PBEsol gives beta-Cu2HgI4 (space group I-42m) (+1.2% biaxial strain in the (100) plane) a harmonic mean of the directional hole effective masses of 0.368 mₑ, a strain energy E<sub>s</sub> of 0.535 meV per atom and an average of the two in-plane principal stresses (tension taken as positive) of 0.251 GPa. PBEsol predicts that trigonal NbMoN<sub>2</sub> (space group #164) (-3% biaxial strain in the (0001) plane) has a volume per atom of 9.8 Å³/atom. PBE predicts that ScRuNi2O6 (space group R3) (remark: not the ground state; doubtful) has a magnetic moment per atom of 0.12 Bohr magnetons per atom. PBEsol gives tetragonal BaAgTeF (space group #129) a static dielectric constant κ of 14.2. PBE predicts that triclinic Li<sub>2</sub>BiAsF<sub>12</sub> (space group #2) (-0.8% biaxial strain in the (001) plane) has a strain energy E<sub>s</sub> of 0.203 meV per atom and an average of the two in-plane principal stresses (tension taken as positive) of -0.282 GPa. vdW-DF-C09 gives monoclinic ScTaO<sub>4</sub> (space group #7) (at 12 GPa) an electron effective mass of 2.37 mₑ. PBE gives cubic Co<sub>4</sub>AlSiO<sub>8</sub> (space group #216) (-2.4% uniaxial strain along [111]) a unit-cell edge length a of 8.193 angstrom, a D<sub>calc</sub> of 5.061 g cm⁻³, an average nearest-neighbor distance ⟨d<sub>NN</sub>⟩ of 1.804 angstrom, a min. O–1NN distance of 1.673 angstrom, a maximum first-shell O–neighbour separation r<sub>max</sub> of 1.776 angstrom and an average Poisson strain of 0.778 %. PBEsol predicts that monoclinic La<sub>4</sub>Y<sub>2</sub>O<sub>9</sub> (space group #12) (-2.25% biaxial strain in the (001) plane, other dimensions held) has an electron effective mass of 1.24 mₑ. r2SCAN gives CoTe (space group P63/mmc) a volume per atom of 17.2 Å³/atom. PBEsol gives rhombohedral YCdInO<sub>4</sub> (space group #160) a harmonic mean of the directional hole effective masses of 1.970 mₑ. PBEsol gives tetragonal MoH (space group #131) a minimum optical phonon frequency ω<sub>min</sub> at the Γ point (imaginary modes negative) of 117.6 cm^-1. MACE-MPA-0 (machine-learned potential) predicts that monoclinic ordered Sn<sub>0.5</sub>Si<sub>2</sub>Ge<sub>1.5</sub>C (space group #8) (-2% biaxial strain in the (001) plane) has a strain energy E<sub>s</sub> of 5.521 meV per atom and an average of the two in-plane principal stresses (tension taken as positive) of -2.526 GPa. HSE06 gives rhombohedral ordered Mg<sub>0.5</sub>Zn<sub>0.5</sub>SiO<sub>3</sub> (space group #146) a calculated smallest valence-to-conduction band gap at the same k-point of 6.796 eV. PBEsol gives rhombohedral Mo<sub>6</sub>Cu<sub>7</sub> (space group #166) (+1% biaxial strain in the (0001) plane) a unit-cell edge length a of 4.822 angstrom, a lattice parameter c of 25.54 angstrom, a D<sub>calc</sub> of 9.889 g cm⁻³, an average nearest-neighbor distance ⟨d<sub>NN</sub>⟩ of 2.468 angstrom, a min. Mo–1NN distance of 2.354 angstrom and a maximum first-shell Mo–neighbour separation r<sub>max</sub> of 3.027 angstrom. r²SCAN+rVV10 gives hexagonal ordered GaSe<sub>0.5</sub>S<sub>0.5</sub> (space group #187) a volume per atom of 23.1 Å³/atom. PBE gives monoclinic KAu<sub>3</sub>S<sub>2</sub> (space group #12) (+0.75% uniaxial strain along [001]) (remark: doubtful: it relaxed to a cell whose proportions differ from the given one's by over 8%) a harmonic mean of the directional hole effective masses of 2.025 mₑ, a strain energy E<sub>s</sub> of 0.047 meV per atom and an applied uniaxial stress (σ > 0 for tension) of 0.070 GPa.